{"formula": "Mg2HgZnTe4", "sg": "P3m1", "case": "(11-20) surface, 11.2 Å film", "xc": "AM05", "electron affinity [eV]": 3.49}
{"formula": "PbSnPo2", "sg": "R-3m", "case": "(11-20) surface, 9.2 Å film", "xc": "DFT-PBEsol", "electron affinity [eV]": 4.09}
{"formula": "Ge₃O₄", "case": "(010) slab, ~12 Å thick, outermost O replaced by S", "xc": "optPBE-vdW", "electron affinity [eV]": 4.11}
{"formula": "RbK2H2F", "sg": "I4/mmm", "case": "(100) surface, 7.9 Å film", "xc": "DFT (r2SCAN)", "electron affinity [eV]": 0.49}
{"formula": "rhenium ditelluride", "case": "V_Te× center (site 3 of 4) in a sheet, calculated in a cell of 36 atoms", "xc": "DFT (LDA)", "electron affinity [eV]": 3.95}
{"formula": "Ga₄SiO₈(001) surface", "sg": "C2/m", "case": "22.6 Å thick film", "xc": "HISS", "electron affinity [eV]": 4.54}
{"formula": "Pd2S3", "sg": "Pmmn", "case": "sheet, 2 layers", "xc": "HISS", "remark": "doubtful: this k-mesh is coarse for a metal", "electron affinity [eV]": 4.40}
{"formula": "CsCuSe(100) surface", "sg": "Cmcm", "case": "8.2 Å thick film", "xc": "DFT (r2SCAN)", "electron affinity [eV]": 2.24}
{"formula": "BaAgI₃(001) surface", "sg": "C2/m", "case": "20.3 Å thick film", "xc": "DFT (r2SCAN)", "electron affinity [eV]": 2.23}
{"formula": "Sr3BeN2O", "sg": "P4/mmm", "case": "(110) surface, 13.2 Å film", "xc": "hybrid DFT (HSE06)", "electron affinity [eV]": 1.51}
{"formula": "Ca₄PbTe₅(100) surface", "sg": "I4/mmm", "case": "9.0 Å thick film", "xc": "DFT (LDA)", "electron affinity [eV]": 3.62}
{"formula": "Ca2CdSb2", "sg": "Pnma", "case": "(001) surface, 8.7 Å film", "xc": "AM05", "electron affinity [eV]": 2.38}
{"formula": "HfZrN₂O(100) surface", "sg": "I4mm", "case": "8.0 Å thick film", "xc": "TM", "electron affinity [eV]": 2.29}
{"formula": "InGa₂Te₃", "sg": "C2/m", "case": "free-standing 2D crystal, 2 ML", "xc": "OFR2", "electron affinity [eV]": 3.66}
{"formula": "La2CoAlO6", "sg": "R-3", "case": "(11-20) surface, 10.7 Å film", "xc": "WC", "electron affinity [eV]": 4.53}
{"formula": "plumbic oxide(001) surface", "sg": "Pnma", "case": "5.6 Å thick film", "xc": "DFT (LDA)", "electron affinity [eV]": 7.40}
{"formula": "hafnium(IV) sulfide", "case": "Ti_Hf center in a sheet, 11.1% Ti-doped", "xc": "DFT-PBEsol", "electron affinity [eV]": 5.38}
{"formula": "Zn₅S₂SeTe₂(100) surface", "sg": "I4̄m2", "case": "6.1 Å thick film", "xc": "DFT-PBEsol", "electron affinity [eV]": 3.78}
{"formula": "Zr3Al2O", "sg": "P4132", "case": "(001) surface, 5.5 Å film", "xc": "r2SCAN+rVV10", "electron affinity [eV]": 3.41}
{"formula": "BaSnS₃(010) surface", "sg": "Pnma", "case": "7.9 Å thick film", "xc": "DFT (LDA)", "electron affinity [eV]": 4.00}
{"formula": "CsHO", "sg": "Pnma", "case": "(100) surface, 8.8 Å film", "xc": "DFT (LDA)", "electron affinity [eV]": 1.14}
{"formula": "Cs₄RhO₄(100) surface", "sg": "I4/m", "case": "8.6 Å thick film", "xc": "DFT (r2SCAN)", "remark": "not the ground state", "electron affinity [eV]": 1.02}
{"formula": "GaAl₂PSb₂(100) surface", "sg": "Imm2", "case": "6.3 Å thick film", "xc": "hybrid DFT (HSE06)", "electron affinity [eV]": 4.76}
{"formula": "TiSiO4", "sg": "Cmmm", "case": "(010) surface, 9.4 Å film", "xc": "DFT (r2SCAN)", "electron affinity [eV]": 6.67}